Calculated properties

compound, symmetry, theory, result
Pt2RhRuLa6, R3, r²SCAN, mean Bader basin volume (La) 28.2 Å³; mean Bader basin volume (Ru) 32.7 Å³; mean Bader basin volume (Rh) 32.7 Å³; mean Bader basin volume (Pt) 34.8 Å³
SnGa5Zn, P4/mmm, r²SCAN, mean Bader basin volume (Zn) 15.0 Å³; mean Bader basin volume (Ga) 18.9 Å³; mean Bader basin volume (Sn) 27.4 Å³
GaPt4MgSc2, R-3m, r²SCAN, mean Bader basin volume (Sc) 9.5 Å³; mean Bader basin volume (Mg) 5.3 Å³; mean Bader basin volume (Pt) 23.5 Å³; mean Bader basin volume (Ga) 12.5 Å³
AlGa6La2, P-3m1, r²SCAN, mean Bader basin volume (La) 22.7 Å³; mean Bader basin volume (Ga) 21.1 Å³; mean Bader basin volume (Al) 12.8 Å³
CrPtGeO6, P42nm, r²SCAN, mean Bader basin volume (Pt) 11.9 Å³; mean Bader basin volume (Cr) 6.9 Å³; mean Bader basin volume (Ge) 6.1 Å³; mean Bader basin volume (O) 10.7 Å³
CaPd2In2, P21/m, r²SCAN, mean Bader basin volume (Ca) 14.1 Å³; mean Bader basin volume (Pd) 24.1 Å³; mean Bader basin volume (In) 23.1 Å³
Sr3Ba2Ge4, P21/c, r²SCAN, mean Bader basin volume (Ba) 31.9 Å³; mean Bader basin volume (Sr) 22.2 Å³; mean Bader basin volume (Ge) 41.8 Å³
Rb8I3BrCl4, R-3m, r2SCAN+rVV10, mean Bader basin volume (Rb) 29.7 Å³; mean Bader basin volume (I) 60.6 Å³; mean Bader basin volume (Br) 50.7 Å³; mean Bader basin volume (Cl) 41.4 Å³
PtBa2, P42/mnm, r²SCAN, mean Bader basin volume (Ba) 41.3 Å³; mean Bader basin volume (Pt) 48.4 Å³
V2Nb2BaO11, R-3m, r²SCAN, mean Bader basin volume (Ba) 24.6 Å³; mean Bader basin volume (Nb) 9.0 Å³; mean Bader basin volume (V) 7.7 Å³; mean Bader basin volume (O) 16.8 Å³
Ga3RhSc, Pm-3m, r²SCAN, mean Bader basin volume (Sc) 11.1 Å³; mean Bader basin volume (Rh) 19.3 Å³; mean Bader basin volume (Ga) 16.6 Å³
Ni3Fe2SbP6O24, R3, r2SCAN+U, mean Bader basin volume (Ni) 8.4 Å³; mean Bader basin volume (Fe) 8.6 Å³; mean Bader basin volume (Sb) 8.7 Å³; mean Bader basin volume (P) 2.9 Å³; mean Bader basin volume (O) 14.8 Å³
PaBaO3, Pm-3m, r²SCAN, mean Bader basin volume (Ba) 26.2 Å³; mean Bader basin volume (Pa) 16.8 Å³; mean Bader basin volume (O) 15.8 Å³
Ca2PdGe3, P6/mmm, r²SCAN, mean Bader basin volume (Ca) 14.2 Å³; mean Bader basin volume (Pd) 26.4 Å³; mean Bader basin volume (Ge) 25.4 Å³
Bi2IrTi4, I4/mcm, r²SCAN, mean Bader basin volume (Ti) 12.4 Å³; mean Bader basin volume (Ir) 23.5 Å³; mean Bader basin volume (Bi) 35.2 Å³
Au2Tm, I4/mmm, r²SCAN, mean Bader basin volume (Tm) 14.0 Å³; mean Bader basin volume (Au) 23.0 Å³